Relaxed structures from a DFT study of these cases:
- a Si dangling bond (backed by two Si and one Ge, a model of the Pb1 centre) with B in place of the Si near the interface of SiO2 on Si0.75Ge0.25(001) strained to Si
- a Si dangling bond (backed by two Si and one Ge, a model of the Pb1 centre) near the interface of SiO2 on Si0.75Ge0.25(001) strained to Si

They can include metastable forms and reference structures, such as a clean host or a free molecule. Learned potentials proposed many of the starting structures, and made any amorphous part.

A periodic cell (BGe20H5O69Si112, charge -2), relaxed in r2SCAN:
207
Lattice="10.8886 0 0 0 10.8886 0 0.5327 0.1803 30.2467" pbc="T T T"
O 2.845 8.199 0.138
O 8.35 2.711 0.24
Si 1.697 7.107 0.622
Si 1.332 1.288 0.727
Si 4.451 4.114 0.654
Si 3.961 9.316 0.652
Si 7.281 1.57 0.788
Si 7.5 7.384 0.787
Si 9.182 9.108 0.767
Si 9.464 3.77 0.86
Si 2.855 5.412 1.852
Si 5.61 8.203 1.949
Si 2.857 0.033 1.989
Si 8.359 5.519 1.985
Si 0.127 8.204 1.986
Si 5.715 2.769 2.076
Si 8.321 10.845 2.109
Si 0.071 2.592 2.183
Si 4.241 1.404 3.339
Si 1.54 4.055 3.312
Si 4.232 6.783 3.268
Si 7.038 4.149 3.416
Si 9.729 6.808 3.391
Si 1.505 9.546 3.364
Si 6.885 9.54 3.419
Si 9.632 1.279 3.537
Si 2.902 2.755 4.713
Si 2.901 8.162 4.662
Si 8.325 8.179 4.71
Si 8.334 2.753 4.792
Ge 0.162 5.388 4.758
Ge 5.556 5.443 4.753
Ge 5.528 10.894 4.794
Ge 0.143 10.813 4.851
Ge 1.561 6.82 6.134
Ge 1.544 1.394 6.163
Ge 6.951 1.401 6.184
Si 9.685 4.046 6.198
Si 4.21 4.07 6.165
Ge 6.974 6.838 6.16
Si 4.175 9.486 6.156
Si 9.626 9.464 6.198
Si 5.56 2.742 7.55
Si 2.887 5.428 7.546
Si 8.327 5.41 7.525
Si 11.016 8.134 7.524
Si 5.558 8.178 7.537
Si 2.863 10.858 7.537
Si 8.311 10.869 7.548
Si 0.139 2.711 7.574
Si 4.197 1.371 8.878
Si 9.645 1.355 8.925
Si 1.532 4.057 8.906
Si 6.971 4.062 8.893
Si 4.214 6.818 8.915
Si 9.661 6.786 8.878
Si 1.489 9.494 8.883
Si 6.939 9.517 8.899
Si 8.307 8.141 10.228
Si 2.894 2.721 10.285
Si 8.303 2.728 10.296
Ge 5.577 5.41 10.289
Ge 11.007 5.395 10.276
Si 2.855 8.185 10.275
Ge 10.993 10.825 10.301
Ge 5.537 10.895 10.273
Ge 1.529 1.353 11.681
Ge 6.892 1.403 11.722
Si 9.656 4.049 11.703
Si 4.225 4.052 11.715
Ge 1.518 6.788 11.686
Ge 6.979 6.809 11.7
Si 9.602 9.436 11.673
Si 4.164 9.557 11.682
Si 11.032 2.701 13.045
Si 10.937 8.076 13.05
Si 5.546 8.212 12.986
Si 8.236 10.805 12.992
Si 2.907 5.411 13.069
Si 8.336 5.407 13.1
Si 2.861 10.889 13.138
Si 5.535 2.763 13.195
Si 9.595 1.294 14.261
Si 1.424 9.432 14.337
Si 1.525 4.05 14.409
Si 4.257 6.87 14.362
Si 6.876 9.503 14.409
Si 7.014 4.093 14.526
Si 9.663 6.735 14.531
Si 4.155 1.409 14.587
Si 10.895 10.763 15.598
Si 2.784 8.112 15.708
Si 8.511 2.738 15.783
Ge 5.763 5.708 15.815
Si 8.262 8.175 15.775
Ge 10.967 5.248 15.928
Ge 5.602 10.915 15.891
Si 2.956 2.971 15.963
O 0.982 0.908 16.405
B 10.176 3.482 16.559
Si 7.358 1.167 17.13
Si 4.213 4.569 17.069
Si 1.786 6.483 17.112
Si 3.974 9.581 17.085
Si 9.408 9.714 17.051
Si 0.588 2.198 17.343
O 2.132 2.76 17.423
Ge 6.937 7.142 17.481
O 8.37 10.859 17.641
O 3.052 5.587 17.659
H 3.051 10.511 17.797
O 5.066 3.96 18.329
O 1.129 7.173 18.445
O 9.993 8.915 18.372
O 6.806 1.945 18.468
Si 5.372 8.556 18.605
O 10.947 1.506 18.725
Si 6.368 3.375 19.075
O 7.644 4.394 19.089
Si 10.638 7.635 19.129
O 9.62 6.361 19.171
Si 8.039 5.967 19.323
O 5.96 9.853 19.467
O 4.804 7.532 19.777
Si 10.829 1.344 20.305
O 5.88 3.139 20.593
O 11.017 8.138 20.626
O 9.267 1.286 20.783
O 0.609 10.816 20.787
O 7.739 6.271 20.918
Si 5.628 10.441 20.94
O 4.637 0.828 20.976
O 0.669 2.62 20.954
O 3.275 3.029 21.215
Si 4.729 2.383 21.428
Si 4.594 7.695 21.372
Si 10.893 9.488 21.501
O 6.998 10.948 21.614
O 1.584 4.996 21.654
O 3.068 7.286 21.713
Si 1.801 3.375 21.8
O 4.915 9.238 21.777
O 9.313 9.747 21.782
Si 8.562 0.291 21.853
O 5.566 6.73 22.229
Si 7.056 6.122 22.38
Si 2.328 6.12 22.548
O 7 4.573 22.873
O 0.762 9.262 22.909
O 5.21 2.555 22.972
O 8.75 0.923 23.322
O 1.595 2.847 23.313
O 3.459 5.298 23.365
O 7.811 6.971 23.543
O 1.326 6.791 23.618
Si 6.205 3.517 23.817
H 2.039 3.28 24.05
Si 0.684 8.189 24.113
O 10.05 7.891 24.507
O 7.205 2.572 24.663
Si 8.086 1.217 24.754
O 5.337 4.375 24.884
Si 3.923 5.143 24.893
Si 8.633 7.268 24.908
O 7.167 10.827 25.184
O 1.451 8.777 25.39
O 2.754 4.228 25.555
O 4.058 6.593 25.574
O 8.821 5.869 25.719
O 9.313 1.468 25.776
O 7.929 8.372 25.874
O 5.422 8.856 25.991
Si 6.876 9.57 26.177
H 2.914 10.674 26.174
O 0.772 2.704 26.402
Si 2.165 9.505 26.646
Si 4.526 7.681 26.682
Si 10.162 2.269 26.89
Si 2.049 3.585 26.864
O 9.374 3.658 27.203
Si 9.006 5.243 27.208
O 3.207 8.411 27.277
O 3.144 2.641 27.578
O 5.316 4.171 27.645
O 1.049 9.994 27.709
O 6.949 10.186 27.677
O 1.638 4.803 27.827
O 5.372 6.853 27.795
O 10.21 6.066 27.938
O 5.398 1.458 27.965
O 7.609 5.43 27.987
O 10.35 1.231 28.122
Si 4.601 2.836 28.257
Si 6.038 5.468 28.334
Si 6.173 0.248 28.745
Si 0.597 5.553 28.815
Si 11.045 10.803 28.798
O 9.955 9.786 29.431
O 1.41 6.749 29.527
O 5.113 10.214 29.545
H 7.744 7.319 29.598
O 7.238 0.96 29.713
O 4.467 3.132 29.838
O 10.921 4.467 29.853
O 5.825 5.357 29.937
O 1.065 0.372 30.04
H 2.397 2.456 30.03

A periodic cell (BGe20H5O69Si112), relaxed in HSE06:
207
Lattice="10.8886 0 0 0 10.8886 0 0.5327 0.1803 30.2467" pbc="T T T"
O 2.833 8.184 0.186
O 8.329 2.706 0.284
Si 4.435 4.119 0.642
Si 1.679 7.088 0.625
Si 1.303 1.262 0.722
Si 3.949 9.309 0.658
Si 7.257 1.557 0.787
Si 7.479 7.373 0.792
Si 9.168 9.106 0.77
Si 9.449 3.769 0.863
Si 2.843 5.409 1.866
Si 2.83 0.019 1.997
Si 8.335 5.515 1.997
Si 0.113 8.19 1.989
Si 5.599 8.194 1.962
Si 5.689 2.759 2.071
Si 8.303 10.842 2.116
Si 0.06 2.588 2.186
Si 4.22 1.392 3.34
Si 1.519 4.054 3.322
Si 4.222 6.769 3.279
Si 7.008 4.138 3.415
Si 9.714 6.796 3.396
Si 1.481 9.536 3.369
Si 6.866 9.539 3.424
Si 9.625 1.27 3.536
Si 2.885 2.748 4.723
Si 2.885 8.158 4.673
Si 8.308 8.175 4.724
Si 8.323 2.746 4.794
Ge 0.155 5.391 4.769
Ge 5.544 5.435 4.761
Ge 5.517 10.899 4.801
Ge 0.132 10.807 4.857
Ge 1.548 6.815 6.141
Ge 1.527 1.385 6.165
Ge 6.941 1.396 6.186
Si 9.672 4.046 6.195
Si 4.199 4.064 6.169
Ge 6.954 6.828 6.161
Si 4.165 9.487 6.156
Si 9.617 9.462 6.204
Si 8.309 5.415 7.536
Si 11.01 8.134 7.536
Si 5.551 8.18 7.544
Si 2.852 10.859 7.543
Si 5.556 2.743 7.556
Si 11.02 2.712 7.576
Si 2.878 5.429 7.553
Si 8.3 10.87 7.556
Si 4.195 1.367 8.876
Si 9.64 1.351 8.929
Si 1.524 4.055 8.907
Si 6.949 4.066 8.912
Si 4.208 6.815 8.921
Si 9.657 6.778 8.89
Si 1.482 9.494 8.888
Si 6.927 9.521 8.905
Si 8.303 8.148 10.23
Si 2.895 2.722 10.277
Si 8.296 2.725 10.3
Ge 5.567 5.418 10.306
Ge 11.009 5.392 10.279
Si 2.85 8.186 10.278
Ge 10.997 10.831 10.3
Ge 5.531 10.896 10.275
Ge 1.548 1.339 11.67
Ge 6.88 1.406 11.721
Si 4.209 4.049 11.722
Si 9.658 4.043 11.699
Ge 1.506 6.793 11.686
Ge 6.983 6.811 11.697
Si 9.601 9.454 11.668
Si 4.167 9.55 11.68
Si 11.044 2.683 13.021
Si 10.937 8.091 13.046
Si 5.55 8.212 12.986
Si 8.22 10.809 12.994
Si 2.885 5.424 13.082
Si 8.341 5.407 13.089
Si 2.871 10.882 13.139
Si 5.531 2.769 13.195
Si 9.631 1.267 14.245
Si 1.442 9.423 14.338
Si 1.526 4.013 14.404
Si 4.266 6.863 14.366
Si 6.874 9.497 14.412
Si 7.013 4.105 14.51
Si 9.653 6.743 14.513
Si 4.164 1.4 14.584
Si 10.905 10.742 15.596
Si 8.501 2.717 15.738
Si 2.804 8.111 15.711
Ge 5.776 5.711 15.819
Si 8.248 8.163 15.773
Ge 10.979 5.271 15.9
Ge 5.605 10.908 15.888
Si 2.968 2.956 15.961
O 0.972 0.901 16.406
B 10.202 3.472 16.474
Si 9.41 9.693 17.034
Si 7.37 1.15 17.122
Si 4.227 4.555 17.063
Si 1.812 6.48 17.113
Si 3.984 9.582 17.09
Si 0.611 2.178 17.352
O 2.142 2.745 17.415
Ge 6.94 7.137 17.497
O 3.062 5.569 17.64
O 8.388 10.852 17.609
H 3.048 10.518 17.774
O 5.087 3.943 18.302
O 10.003 8.888 18.331
O 6.835 1.957 18.431
O 1.12 7.152 18.421
Si 5.372 8.561 18.62
O 10.902 1.586 18.729
Si 6.382 3.369 19.069
O 7.657 4.389 19.066
Si 10.642 7.628 19.123
O 9.624 6.355 19.162
Si 8.049 5.955 19.343
O 5.955 9.862 19.458
O 4.802 7.538 19.773
Si 10.821 1.373 20.32
O 5.884 3.123 20.571
O 11.025 8.161 20.596
O 0.6 10.833 20.748
O 9.268 1.315 20.804
O 0.684 2.636 20.948
O 7.75 6.246 20.925
Si 5.626 10.447 20.938
O 4.632 0.829 20.96
O 3.281 3.042 21.198
Si 4.726 2.382 21.418
Si 4.598 7.699 21.374
Si 10.891 9.508 21.479
O 7 10.956 21.592
O 1.589 5.002 21.668
O 3.077 7.282 21.706
O 9.311 9.761 21.742
Si 1.815 3.384 21.804
O 4.917 9.243 21.766
Si 8.558 0.298 21.853
O 5.584 6.743 22.215
Si 7.06 6.118 22.392
Si 2.329 6.132 22.555
O 6.979 4.574 22.881
O 0.745 9.279 22.889
O 5.21 2.55 22.954
O 8.736 0.895 23.332
O 1.616 2.831 23.303
O 3.454 5.312 23.376
O 7.82 6.962 23.548
O 1.331 6.823 23.609
Si 6.189 3.507 23.816
H 2.033 3.266 24.051
Si 0.675 8.214 24.102
O 10.049 7.898 24.503
O 7.193 2.562 24.651
Si 8.069 1.209 24.756
O 5.31 4.343 24.887
Si 3.91 5.132 24.9
Si 8.636 7.275 24.911
O 7.147 10.83 25.2
O 1.435 8.816 25.375
O 2.73 4.226 25.556
O 4.059 6.571 25.593
O 8.824 5.883 25.736
O 9.292 1.471 25.778
O 7.925 8.381 25.868
O 5.416 8.84 26
Si 6.862 9.564 26.177
H 2.899 10.693 26.204
O 0.756 2.695 26.412
Si 2.151 9.512 26.643
Si 4.512 7.672 26.685
Si 10.144 2.264 26.888
Si 2.029 3.579 26.86
O 9.365 3.657 27.213
Si 8.992 5.24 27.213
O 3.19 8.406 27.264
O 3.128 2.647 27.583
O 5.313 4.162 27.662
O 1.038 9.975 27.727
O 6.92 10.178 27.683
O 1.614 4.787 27.835
O 5.349 6.849 27.813
O 5.372 1.456 28.001
O 7.596 5.431 27.996
O 10.187 6.056 27.968
O 10.329 1.215 28.117
Si 4.58 2.839 28.261
Si 6.025 5.468 28.333
Si 6.154 0.241 28.747
Si 0.581 5.539 28.817
Si 11.019 10.789 28.79
O 9.934 9.771 29.444
O 1.399 6.724 29.546
H 7.737 7.309 29.605
O 5.107 10.21 29.572
O 7.222 0.943 29.726
O 4.426 3.148 29.843
O 10.914 4.466 29.878
O 5.814 5.357 29.944
H 2.407 2.411 30.034
O 1.01 0.36 30.059

A periodic cell (BGe20H5O69Si112, charge -1, net moment 1 μB), relaxed in HSE06:
207
Lattice="10.8886 0 0 0 10.8886 0 0.5327 0.1803 30.2467" pbc="T T T"
O 2.843 8.186 0.179
O 8.339 2.707 0.278
Si 4.444 4.12 0.643
Si 1.689 7.09 0.623
Si 1.313 1.266 0.722
Si 3.96 9.31 0.656
Si 7.267 1.558 0.785
Si 7.49 7.375 0.791
Si 9.18 9.107 0.769
Si 9.458 3.772 0.863
Si 2.853 5.411 1.863
Si 2.84 0.021 1.995
Si 8.345 5.516 1.998
Si 0.124 8.192 1.988
Si 5.61 8.196 1.96
Si 5.7 2.761 2.069
Si 8.313 10.844 2.113
Si 0.07 2.591 2.185
Si 4.231 1.394 3.339
Si 1.531 4.056 3.321
Si 4.233 6.77 3.278
Si 7.019 4.139 3.416
Si 9.726 6.798 3.396
Si 1.493 9.538 3.369
Si 6.878 9.541 3.423
Si 9.635 1.271 3.534
Si 2.896 2.75 4.723
Si 2.896 8.16 4.672
Si 8.32 8.178 4.724
Si 8.334 2.746 4.794
Ge 0.17 5.394 4.769
Ge 5.555 5.437 4.762
Ge 5.529 10.901 4.801
Ge 0.143 10.811 4.857
Ge 1.56 6.819 6.144
Ge 1.539 1.388 6.167
Ge 6.952 1.398 6.189
Si 9.688 4.045 6.191
Si 4.208 4.067 6.169
Ge 6.968 6.83 6.161
Si 4.177 9.489 6.156
Si 9.628 9.466 6.205
Si 8.329 5.413 7.528
Si 0.134 8.14 7.538
Si 5.564 8.183 7.544
Si 2.865 10.861 7.543
Si 0.145 2.714 7.58
Si 5.565 2.746 7.558
Si 2.89 5.432 7.557
Si 8.313 10.873 7.56
Si 4.203 1.37 8.88
Si 9.652 1.354 8.935
Si 1.535 4.059 8.914
Si 6.971 4.068 8.902
Si 4.223 6.818 8.923
Si 9.671 6.777 8.885
Si 1.494 9.503 8.892
Si 6.938 9.522 8.908
Si 8.317 8.144 10.226
Si 2.905 2.725 10.285
Si 8.308 2.731 10.303
Ge 5.596 5.421 10.296
Ge 11.02 5.398 10.286
Si 2.861 8.19 10.279
Ge 11.011 10.838 10.311
Ge 5.544 10.901 10.279
Ge 1.542 1.364 11.69
Ge 6.901 1.401 11.727
Si 9.665 4.05 11.706
Si 4.247 4.051 11.707
Ge 1.529 6.792 11.691
Ge 6.996 6.815 11.705
Si 9.616 9.44 11.662
Si 4.173 9.56 11.681
Si 5.559 8.222 12.985
Si 8.251 10.801 12.986
Si 11.041 2.709 13.053
Si 2.926 5.413 13.059
Si 8.35 5.413 13.104
Si 10.95 8.085 13.051
Si 2.873 10.895 13.14
Si 5.552 2.771 13.198
Si 9.6 1.296 14.255
Si 1.437 9.441 14.339
Si 1.53 4.076 14.396
Si 4.272 6.871 14.355
Si 6.884 9.511 14.405
Si 7.032 4.097 14.529
Si 9.676 6.74 14.532
Si 4.161 1.417 14.584
Si 10.903 10.774 15.594
Si 2.797 8.111 15.697
Si 8.535 2.739 15.769
Ge 5.777 5.714 15.81
Si 8.261 8.177 15.767
Si 2.948 2.981 15.949
Ge 10.985 5.244 15.911
Ge 5.61 10.923 15.881
O 0.981 0.91 16.408
B 10.173 3.492 16.587
Si 9.408 9.72 17.035
Si 7.368 1.185 17.108
Si 4.211 4.573 17.054
Si 1.784 6.488 17.097
Si 3.986 9.584 17.066
Si 0.583 2.208 17.34
O 2.132 2.766 17.398
Ge 6.945 7.143 17.482
O 3.055 5.597 17.631
O 8.373 10.87 17.607
H 3.054 10.516 17.761
O 5.071 3.968 18.303
O 9.99 8.913 18.344
O 6.809 1.964 18.436
O 1.127 7.19 18.419
Si 5.371 8.561 18.6
O 10.978 1.507 18.731
Si 6.364 3.381 19.062
O 7.633 4.403 19.09
Si 10.642 7.646 19.114
O 9.626 6.373 19.166
Si 8.052 5.964 19.327
O 5.95 9.857 19.455
O 4.799 7.541 19.764
Si 10.835 1.352 20.306
O 5.86 3.131 20.569
O 11.027 8.162 20.601
O 9.272 1.286 20.777
O 0.616 10.83 20.799
O 7.757 6.265 20.919
Si 5.628 10.439 20.931
O 4.635 0.822 20.972
O 0.655 2.632 20.963
O 3.263 3.018 21.213
Si 4.719 2.377 21.415
Si 4.599 7.697 21.361
Si 10.897 9.498 21.492
O 7.003 10.94 21.593
O 1.59 4.994 21.666
O 3.079 7.278 21.708
Si 8.564 0.288 21.837
Si 1.796 3.374 21.803
O 4.918 9.237 21.767
O 9.317 9.749 21.768
O 5.582 6.74 22.21
Si 7.062 6.122 22.374
Si 2.335 6.122 22.547
O 6.987 4.577 22.872
O 0.751 9.258 22.905
O 5.209 2.554 22.953
O 8.738 0.908 23.313
O 1.594 2.842 23.313
O 3.463 5.304 23.37
O 7.816 6.96 23.547
O 1.341 6.8 23.617
Si 6.196 3.511 23.803
H 2.037 3.276 24.045
Si 0.682 8.189 24.107
O 10.056 7.873 24.513
O 7.198 2.567 24.646
Si 8.079 1.216 24.738
O 5.324 4.349 24.883
Si 3.924 5.135 24.891
Si 8.634 7.266 24.906
O 7.164 10.833 25.194
O 1.437 8.786 25.388
O 2.747 4.234 25.56
O 4.073 6.576 25.583
O 8.813 5.875 25.736
O 9.305 1.477 25.761
O 7.933 8.379 25.864
O 5.426 8.847 25.996
Si 6.875 9.568 26.169
H 2.9 10.679 26.186
O 0.768 2.698 26.41
Si 2.159 9.499 26.641
Si 4.527 7.673 26.677
Si 10.155 2.263 26.876
Si 2.042 3.582 26.858
O 9.375 3.653 27.209
Si 9 5.235 27.21
O 3.207 8.405 27.265
O 3.14 2.646 27.58
O 5.325 4.161 27.659
O 1.052 9.972 27.728
O 6.932 10.181 27.677
O 1.627 4.787 27.837
O 5.368 6.847 27.801
O 5.381 1.455 27.997
O 7.609 5.423 28.005
O 10.2 6.053 27.955
O 10.337 1.208 28.101
Si 4.591 2.839 28.259
Si 6.037 5.466 28.331
Si 6.166 0.241 28.744
Si 0.59 5.54 28.814
Si 11.03 10.789 28.786
O 9.945 9.772 29.44
O 1.406 6.728 29.541
H 7.75 7.312 29.604
O 5.119 10.209 29.567
O 7.233 0.946 29.72
O 4.438 3.149 29.84
O 10.918 4.47 29.873
O 5.818 5.361 29.939
O 1.02 0.369 30.05
H 2.417 2.415 30.033

A periodic cell (BGe20H5O69Si112, charge -2), relaxed in HSE06:
207
Lattice="10.8886 0 0 0 10.8886 0 0.5327 0.1803 30.2467" pbc="T T T"
O 2.854 8.194 0.165
O 8.349 2.713 0.27
Si 1.705 7.102 0.642
Si 1.336 1.281 0.74
Si 4.46 4.126 0.663
Si 3.967 9.312 0.675
Si 7.282 1.57 0.806
Si 7.512 7.387 0.816
Si 9.195 9.113 0.786
Si 9.464 3.77 0.883
Si 2.868 5.416 1.873
Si 2.852 0.022 2.007
Si 8.362 5.519 2.011
Si 0.132 8.199 2.003
Si 5.618 8.201 1.969
Si 5.713 2.77 2.087
Si 8.325 10.845 2.125
Si 0.077 2.587 2.194
Si 4.239 1.402 3.346
Si 1.549 4.051 3.321
Si 4.24 6.783 3.286
Si 7.038 4.145 3.429
Si 9.734 6.807 3.406
Si 1.508 9.538 3.381
Si 6.891 9.539 3.432
Si 9.637 1.278 3.548
Si 2.906 2.753 4.721
Si 2.907 8.16 4.673
Si 8.33 8.179 4.717
Si 8.338 2.752 4.798
Ge 0.169 5.383 4.766
Ge 5.559 5.441 4.767
Ge 5.529 10.894 4.801
Ge 0.145 10.809 4.863
Ge 1.566 6.816 6.142
Ge 1.548 1.393 6.171
Ge 6.954 1.4 6.19
Si 9.688 4.042 6.203
Si 4.211 4.067 6.173
Ge 6.98 6.839 6.169
Si 4.177 9.484 6.163
Si 9.626 9.46 6.206
Si 8.332 5.406 7.527
Si 11.017 8.13 7.525
Si 5.558 8.177 7.541
Si 2.867 10.854 7.541
Si 0.14 2.709 7.577
Si 5.561 2.74 7.552
Si 2.89 5.424 7.551
Si 8.313 10.866 7.55
Si 4.201 1.369 8.877
Si 9.644 1.353 8.924
Si 1.534 4.053 8.906
Si 6.975 4.058 8.89
Si 4.214 6.817 8.914
Si 9.662 6.784 8.876
Si 1.491 9.489 8.88
Si 6.941 9.513 8.898
Si 8.308 8.138 10.221
Si 2.897 2.718 10.279
Si 8.304 2.725 10.291
Ge 5.579 5.407 10.283
Ge 11.009 5.394 10.272
Si 2.854 8.182 10.271
Ge 10.994 10.819 10.295
Ge 5.541 10.894 10.272
Ge 1.531 1.348 11.672
Ge 6.896 1.401 11.723
Si 4.225 4.048 11.706
Si 9.654 4.046 11.693
Ge 1.519 6.786 11.685
Ge 6.978 6.808 11.693
Si 9.602 9.43 11.667
Si 4.16 9.555 11.673
Si 11.03 2.699 13.026
Si 10.935 8.075 13.044
Si 5.54 8.21 12.972
Si 8.242 10.797 12.987
Si 2.909 5.405 13.06
Si 8.334 5.403 13.087
Si 2.86 10.884 13.128
Si 5.531 2.761 13.185
Si 9.606 1.293 14.247
Si 4.254 6.869 14.349
Si 1.425 9.431 14.329
Si 1.518 4.042 14.39
Si 6.869 9.498 14.392
Si 7.009 4.093 14.509
Si 9.653 6.733 14.515
Si 4.15 1.406 14.572
Si 10.889 10.756 15.588
Si 8.504 2.731 15.75
Si 2.783 8.107 15.695
Ge 5.761 5.71 15.801
Si 8.239 8.161 15.757
Si 2.946 2.967 15.939
Ge 10.963 5.247 15.9
Ge 5.598 10.911 15.873
O 0.96 0.862 16.455
B 10.183 3.468 16.502
Si 4.204 4.563 17.044
Si 9.388 9.701 17.016
Si 7.357 1.167 17.105
Si 1.78 6.476 17.091
Si 3.973 9.577 17.071
Si 0.583 2.192 17.331
O 2.126 2.748 17.394
Ge 6.926 7.137 17.478
O 3.042 5.577 17.634
O 8.368 10.858 17.608
H 3.048 10.507 17.777
O 5.062 3.953 18.297
O 9.982 8.899 18.328
O 6.811 1.956 18.436
O 1.113 7.161 18.419
Si 5.362 8.557 18.601
O 10.929 1.587 18.745
Si 6.358 3.373 19.053
O 7.628 4.397 19.085
Si 10.629 7.635 19.102
O 9.611 6.363 19.166
Si 8.033 5.965 19.324
O 5.944 9.853 19.462
O 4.796 7.539 19.774
Si 10.817 1.371 20.316
O 5.856 3.129 20.563
O 11.015 8.161 20.588
O 9.259 1.303 20.798
O 0.595 10.834 20.764
O 7.746 6.262 20.92
Si 5.621 10.439 20.934
O 4.628 0.822 20.974
O 0.656 2.626 20.998
O 3.262 3.02 21.224
Si 4.719 2.378 21.417
Si 4.597 7.698 21.369
Si 10.886 9.502 21.471
O 6.994 10.944 21.599
O 1.587 4.995 21.681
O 3.077 7.278 21.713
Si 8.554 0.29 21.847
Si 1.8 3.376 21.826
O 4.911 9.24 21.774
O 9.307 9.752 21.754
O 5.581 6.746 22.222
Si 7.062 6.126 22.381
Si 2.331 6.127 22.559
O 6.985 4.58 22.875
O 0.748 9.27 22.881
O 5.215 2.552 22.952
O 8.737 0.893 23.327
O 1.61 2.849 23.338
O 3.458 5.312 23.383
O 7.823 6.962 23.549
O 1.331 6.816 23.615
Si 6.197 3.511 23.807
H 2.035 3.293 24.075
Si 0.68 8.213 24.098
O 10.053 7.906 24.502
O 7.204 2.568 24.642
Si 8.085 1.218 24.754
O 5.322 4.346 24.882
Si 3.925 5.14 24.904
Si 8.641 7.279 24.91
O 7.165 10.841 25.211
O 1.448 8.818 25.364
O 2.746 4.244 25.572
O 4.088 6.584 25.582
O 8.841 5.892 25.735
O 9.316 1.492 25.761
O 7.932 8.388 25.866
O 5.429 8.855 26.012
Si 6.878 9.577 26.192
H 2.921 10.684 26.19
O 0.778 2.707 26.418
Si 2.162 9.512 26.638
Si 4.53 7.678 26.69
Si 10.163 2.274 26.887
Si 2.051 3.59 26.879
O 9.38 3.665 27.201
Si 9.015 5.251 27.217
O 3.197 8.402 27.255
O 3.156 2.655 27.584
O 5.338 4.167 27.658
O 1.046 9.987 27.706
O 6.942 10.189 27.693
O 5.366 6.849 27.809
O 1.634 4.795 27.851
O 5.394 1.459 28
O 7.615 5.442 27.987
O 10.216 6.062 27.959
O 10.34 1.218 28.103
Si 4.608 2.845 28.272
Si 6.046 5.471 28.343
Si 6.174 0.249 28.768
Si 0.599 5.549 28.838
Si 11.048 10.804 28.794
O 9.972 9.79 29.452
O 1.42 6.735 29.553
H 7.762 7.314 29.629
O 5.124 10.215 29.576
O 7.241 0.961 29.733
O 4.46 3.158 29.846
O 10.916 4.474 29.879
O 5.838 5.36 29.944
O 1.073 0.397 30.019
H 2.438 2.451 30.07
